First-principles data

Compound	Functional	Result
fluorite CaF2 (110) deposited on hexagonal GaN (11-20), fit 3	r2SCAN+rVV10 with HSE06 band edges	valence band discontinuity ΔEv (positive if higher in the film) -4.27 eV; conduction band discontinuity ΔEc (positive if higher in the film) 2.02 eV
rhombohedral RbNdS2 (0001) grown on hexagonal CdSe (10-10)	r2SCAN+rVV10	work of separation W_sep 0.255 J m⁻²; minimum interfacial distance 3.62 Å; interface dipole barrier -2.20 eV